DFT results

At the rev-vdW-DF2 level, MoCl5 on the bare tantalum (110) surface (associative (non-dissociative) adsorption at 0.81 nm⁻²) (remark: at best metastable, as a reacted form is lower in r2SCAN+rVV10) shows a shortest Mo_ads–Ta_surf bond distance of 2.64 Å.